formula	symmetry	system	functional	result
CaY3In2	Pmma	(211) surface, ending in YIn over CaY	r²SCAN	surface energy γ 0.99 J/m2
calcite-type scandium borate	-	C_O center	r2SCAN with HSE06 band edges	transition level ε(4+/3+) measured from the VBM 1.41 eV; transition level ε(4+/3+) measured down from the CBM 4.89 eV; transition level ε(3+/2+) measured from the VBM 1.99 eV; transition level ε(3+/2+) measured down from the CBM 4.31 eV; transition level ε(2+/1+) measured from the VBM 2.97 eV; transition level ε(2+/1+) measured down from the CBM 3.32 eV
CoW2Cl10	Cc, No. 9	-	r2SCAN+U+rVV10	volume magnetization μ_0M 0.037 T
Tb2Ni2Zn	Immm	(101) surface, ending in half a plane of Zn over Tb	r²SCAN	outward displacement of the outermost Zn atoms relative to the slab centre -0.27 Å